a-InZnO (In:Zn = 1:3), O atom (bonded to 2 In and 2 Zn; 3.90 Å from the defect) at interstitial H (charge +1; as a hydroxyl; nearest metals Zn at 2.4 Å, Zn at 2.4 Å, Zn at 2.6 Å, Zn at 2.6 Å and In at 2.6 Å)
functional: r2SCAN meta-GGA
remark: such values missed their lab check; a learned potential made the glass
quadrupole coupling C_Q of ¹⁷O: 0.40 MHz
field-gradient asymmetry η: 0.57

amorphous Ga-Zn oxide (Ga:Zn = 1:2), O atom (bonded to 1 Ga and 3 Zn; 3.21 Å from the defect) at an O vacancy holding one H (charge +1; as H on metal; the missing O was bonded to 1 Ga and 2 Zn; nearest metals Ga at 1.7 Å, Zn at 1.9 Å, Zn at 3.3 Å, Zn at 3.3 Å and Ga at 3.3 Å)
functional: LAK on r²SCAN geometries
remark: such values missed their lab check; a learned potential made the glass; the sign means little, as η is near 1
quadrupole coupling C_Q of ¹⁷O: 2.69 MHz

a-InZnO (In:Zn = 1:2), O atom (bonded to 2 In and 1 Zn; 3.71 Å from the defect) at an O vacancy holding one H (charge -1; as H on metal; the missing O was bonded to 1 In and 3 Zn; nearest metals Zn at 1.9 Å, Zn at 2.1 Å, In at 2.3 Å, Zn at 2.4 Å and Zn at 2.8 Å)
functional: HSE06 on r²SCAN geometries
remark: such values missed their lab check; a learned potential made the glass; it may ionize in a larger cell; metals trap two of the electrons, and in HSE06 such forms are almost never as stable as charge +1
quadrupole coupling C_Q of ¹⁷O: 3.75 MHz

glassy Ga2O3, O atom (bonded to 3 Ga at 1.86 to 1.97 Å), pristine structure from quench run 6
functional: LAK on r²SCAN geometries
remark: such values missed their lab check; a learned potential made the glass
quadrupole coupling C_Q of ¹⁷O: 4.04 MHz